[r2SCAN + T-matrix and Boltzmann transport] 3C-SiC, substitutional antimony on the silicon site, charge +1, no free-carrier scattering, 1e20 defects/cm³ (remark: this method missed its lab check on dopants that give free carriers): average phonon-defect scattering rate at 2 THz due to the mass difference only = 0.96 ns⁻¹, average phonon-defect scattering rate at 3 THz due to the mass difference only = 7.8 ns⁻¹, average phonon-defect scattering rate at 4 THz due to the mass difference only = 59 ns⁻¹, average phonon-defect scattering rate at 6 THz due to the mass difference only = 310 ns⁻¹, average phonon-defect scattering rate at 8 THz due to the mass difference only = 80 ns⁻¹, average phonon-defect scattering rate at 12 THz due to the mass difference only = 59 ns⁻¹
[PBEsol (partly with r2SCAN force constants) + T-matrix and Boltzmann transport] β-Ga₂O₃ [C2/m], substitutional selenium on the oxygen site, threefold (two octahedral Ga neighbors) O site, neutral, 1e20 defects/cm³ (remark: the same calculation in r2SCAN missed its lab check): average phonon-defect scattering rate at 1.5 THz due to the mass difference only = 0.45 ns⁻¹, average phonon-defect scattering rate at 2 THz due to the mass difference only = 2.1 ns⁻¹, average phonon-defect scattering rate at 3 THz due to the mass difference only = 31 ns⁻¹, average phonon-defect scattering rate at 4 THz due to the mass difference only = 26 ns⁻¹, average phonon-defect scattering rate at 6 THz due to the mass difference only = 26 ns⁻¹
[r2SCAN + T-matrix and Boltzmann transport] diamond-cubic Ge [Fd3̄m], copper on a lattice site, charge -3, no free-carrier scattering, 1e20 defects/cm³ (remark: this method missed its lab check on dopants that give free carriers; sensitive to a small gap between the defect's levels): average phonon-defect scattering rate at 0.5 THz due to the mass difference only = 0.00017 ns⁻¹, average phonon-defect scattering rate at 1 THz due to the mass difference only = 0.0030 ns⁻¹, average phonon-defect scattering rate at 1.5 THz due to the mass difference only = 0.021 ns⁻¹, average phonon-defect scattering rate at 2 THz due to the mass difference only = 0.16 ns⁻¹, average phonon-defect scattering rate at 3 THz due to the mass difference only = 0.58 ns⁻¹, average phonon-defect scattering rate at 4 THz due to the mass difference only = 0.29 ns⁻¹
[HSE06 (partly with r2SCAN force constants) + T-matrix and Boltzmann transport] B4 ZnO, substitutional calcium on the zinc site, neutral, 1e20 defects/cm³ (remark: the same calculation in r2SCAN missed its lab check): average phonon-defect scattering rate at 1.5 THz due to the mass difference only = 0.12 ns⁻¹, average phonon-defect scattering rate at 2 THz due to the mass difference only = 0.37 ns⁻¹, average phonon-defect scattering rate at 3 THz due to the mass difference only = 3.6 ns⁻¹, average phonon-defect scattering rate at 4 THz due to the mass difference only = 11 ns⁻¹
[r2SCAN + T-matrix and Boltzmann transport] diamond (C), gold on a lattice site, charge -1, 2 unpaired electrons, no free-carrier scattering, 1e20 defects/cm³ (remark: this method missed its lab check on dopants that give free carriers; leaves out scattering by the defect's spin or reorientation; rough, as its spin state depends on the k-points): average phonon-defect scattering rate at 4 THz due to the mass difference only = 34 ns⁻¹, average phonon-defect scattering rate at 6 THz due to the mass difference only = 1600 ns⁻¹, average phonon-defect scattering rate at 8 THz due to the mass difference only = 210 ns⁻¹, average phonon-defect scattering rate at 12 THz due to the mass difference only = 72 ns⁻¹, average phonon-defect scattering rate at 16 THz due to the mass difference only = 53 ns⁻¹, average phonon-defect scattering rate at 24 THz due to the mass difference only = 76 ns⁻¹
[HSE06 (partly with r2SCAN force constants) + T-matrix and Boltzmann transport] wurtzite AlN, substitutional arsenic on the aluminum site, neutral, 1e20 defects/cm³ (remark: the same calculation in r2SCAN missed its lab check): average phonon-defect scattering rate at 2 THz due to the mass difference only = 0.44 ns⁻¹, average phonon-defect scattering rate at 3 THz due to the mass difference only = 3.0 ns⁻¹, average phonon-defect scattering rate at 4 THz due to the mass difference only = 15 ns⁻¹, average phonon-defect scattering rate at 6 THz due to the mass difference only = 170 ns⁻¹, average phonon-defect scattering rate at 8 THz due to the mass difference only = 60 ns⁻¹, average phonon-defect scattering rate at 12 THz due to the mass difference only = 56 ns⁻¹
[PBEsol (partly with r2SCAN force constants) + T-matrix and Boltzmann transport] zinc-blende AlAs, substitutional germanium on the arsenic site, charge -1, no free-carrier scattering, 1e20 defects/cm³ (remark: the same calculation in r2SCAN missed its lab check on dopants that give free carriers; the change in the bonds probably reaches beyond the atoms calculated): average phonon-defect scattering rate at 0.5 THz due to the mass difference only = 1.9e-05 ns⁻¹, average phonon-defect scattering rate at 1 THz due to the mass difference only = 0.00035 ns⁻¹, average phonon-defect scattering rate at 1.5 THz due to the mass difference only = 0.0023 ns⁻¹, average phonon-defect scattering rate at 2 THz due to the mass difference only = 0.014 ns⁻¹, average phonon-defect scattering rate at 3 THz due to the mass difference only = 0.093 ns⁻¹, average phonon-defect scattering rate at 4 THz due to the mass difference only = 0.10 ns⁻¹
[HSE06 (partly with r2SCAN force constants) + T-matrix and Boltzmann transport] sapphire (Al₂O₃), substitutional manganese on the aluminum site, charge -1, 5 unpaired electrons, no free-carrier scattering, 1e20 defects/cm³ (remark: the same calculation in r2SCAN missed its lab check on dopants that give free carriers; leaves out scattering by the defect's spin or reorientation): average phonon-defect scattering rate at 2 THz due to the mass difference only = 0.087 ns⁻¹, average phonon-defect scattering rate at 3 THz due to the mass difference only = 0.54 ns⁻¹, average phonon-defect scattering rate at 4 THz due to the mass difference only = 2.3 ns⁻¹, average phonon-defect scattering rate at 6 THz due to the mass difference only = 39 ns⁻¹, average phonon-defect scattering rate at 8 THz due to the mass difference only = 69 ns⁻¹, average phonon-defect scattering rate at 12 THz due to the mass difference only = 32 ns⁻¹
[PBEsol (partly with r2SCAN force constants) + T-matrix and Boltzmann transport] wurtzite GaN [P63mc], Pt on Ga's site, neutral, 3 unpaired electrons, 1e20 defects/cm³ (remark: the same calculation in r2SCAN missed its lab check; leaves out scattering by the defect's spin or reorientation): average phonon-defect scattering rate at 1 THz due to the mass difference only = 0.18 ns⁻¹, average phonon-defect scattering rate at 1.5 THz due to the mass difference only = 1.2 ns⁻¹, average phonon-defect scattering rate at 2 THz due to the mass difference only = 5.7 ns⁻¹, average phonon-defect scattering rate at 3 THz due to the mass difference only = 120 ns⁻¹, average phonon-defect scattering rate at 4 THz due to the mass difference only = 60 ns⁻¹, average phonon-defect scattering rate at 6 THz due to the mass difference only = 32 ns⁻¹
[PBEsol (partly with r2SCAN force constants) + T-matrix and Boltzmann transport] GaInZnO₄ [R3m], substitutional niobium on the gallium site, ordered model, charge +2, no free-carrier scattering, 1e20 defects/cm³ (remark: the same calculation in r2SCAN missed its lab check on dopants that give free carriers; the real, disordered material conducts heat much less well): average phonon-defect scattering rate at 0.5 THz due to the mass difference only = 0.00069 ns⁻¹, average phonon-defect scattering rate at 1 THz due to the mass difference only = 0.011 ns⁻¹, average phonon-defect scattering rate at 1.5 THz due to the mass difference only = 0.062 ns⁻¹, average phonon-defect scattering rate at 2 THz due to the mass difference only = 0.20 ns⁻¹, average phonon-defect scattering rate at 3 THz due to the mass difference only = 0.53 ns⁻¹, average phonon-defect scattering rate at 4 THz due to the mass difference only = 5.5 ns⁻¹
[PBEsol (partly with r2SCAN force constants) + T-matrix and Boltzmann transport] bixbyite In2O3 [Ia-3], Sr on In's site, S6-symmetric In site, charge -1, no free-carrier scattering, 1e20 defects/cm³ (remark: the same calculation in r2SCAN missed its lab check on dopants that give free carriers): average phonon-defect scattering rate at 0.5 THz due to the mass difference only = 0.00095 ns⁻¹, average phonon-defect scattering rate at 1 THz due to the mass difference only = 0.015 ns⁻¹, average phonon-defect scattering rate at 1.5 THz due to the mass difference only = 0.082 ns⁻¹, average phonon-defect scattering rate at 2 THz due to the mass difference only = 0.31 ns⁻¹, average phonon-defect scattering rate at 3 THz due to the mass difference only = 4.3 ns⁻¹, average phonon-defect scattering rate at 4 THz due to the mass difference only = 6.1 ns⁻¹
[PBEsol (partly with r2SCAN force constants) + T-matrix and Boltzmann transport] zinc-blende GeSi [F-43m], Fe on Ge's site, ordered model, charge -1, 1 unpaired electron, no free-carrier scattering, 1e20 defects/cm³ (remark: the same calculation in r2SCAN missed its lab check on dopants that give free carriers; leaves out scattering by the defect's spin or reorientation; rough, as its electronic state depends on the k-points; the real, disordered material conducts heat much less well): average phonon-defect scattering rate at 0.5 THz due to the mass difference only = 0.00064 ns⁻¹, average phonon-defect scattering rate at 1 THz due to the mass difference only = 0.011 ns⁻¹, average phonon-defect scattering rate at 1.5 THz due to the mass difference only = 0.066 ns⁻¹, average phonon-defect scattering rate at 2 THz due to the mass difference only = 0.33 ns⁻¹, average phonon-defect scattering rate at 3 THz due to the mass difference only = 5.0 ns⁻¹, average phonon-defect scattering rate at 4 THz due to the mass difference only = 7.7 ns⁻¹
[HSE06 (partly with r2SCAN force constants) + T-matrix and Boltzmann transport] beta-Si₃N₄ [P6₃/m], substitutional germanium on the silicon site, neutral, 1e20 defects/cm³ (remark: the same calculation in r2SCAN missed its lab check; this method makes the pure crystal's conductivity far too high): average phonon-defect scattering rate at 2 THz due to the mass difference only = 0.37 ns⁻¹, average phonon-defect scattering rate at 3 THz due to the mass difference only = 3.0 ns⁻¹, average phonon-defect scattering rate at 4 THz due to the mass difference only = 9.1 ns⁻¹, average phonon-defect scattering rate at 6 THz due to the mass difference only = 85 ns⁻¹, average phonon-defect scattering rate at 8 THz due to the mass difference only = 75 ns⁻¹, average phonon-defect scattering rate at 12 THz due to the mass difference only = 50 ns⁻¹
[HSE06 (partly with r2SCAN force constants) + T-matrix and Boltzmann transport] diamond cubic Si [Fd-3m], Ta on Si's site, charge -1, 2 unpaired electrons, no free-carrier scattering, 1e20 defects/cm³ (remark: the same calculation in r2SCAN missed its lab check on dopants that give free carriers; leaves out scattering by the defect's spin or reorientation; from a small supercell, whose images affect the defect strongly): average phonon-defect scattering rate at 1 THz due to the mass difference only = 1.0 ns⁻¹, average phonon-defect scattering rate at 1.5 THz due to the mass difference only = 8.8 ns⁻¹, average phonon-defect scattering rate at 2 THz due to the mass difference only = 86 ns⁻¹, average phonon-defect scattering rate at 3 THz due to the mass difference only = 180 ns⁻¹, average phonon-defect scattering rate at 4 THz due to the mass difference only = 78 ns⁻¹, average phonon-defect scattering rate at 6 THz due to the mass difference only = 72 ns⁻¹
[HSE06 (partly with r2SCAN force constants) + T-matrix and Boltzmann transport] ZB InAs, substitutional magnesium on the indium site, charge -1, no free-carrier scattering, 1e20 defects/cm³ (remark: the same calculation in r2SCAN missed its lab check on dopants that give free carriers; the change in the bonds probably reaches beyond the atoms calculated): average phonon-defect scattering rate at 0.5 THz due to the mass difference only = 0.033 ns⁻¹, average phonon-defect scattering rate at 1 THz due to the mass difference only = 0.65 ns⁻¹, average phonon-defect scattering rate at 1.5 THz due to the mass difference only = 6.1 ns⁻¹, average phonon-defect scattering rate at 2 THz due to the mass difference only = 39 ns⁻¹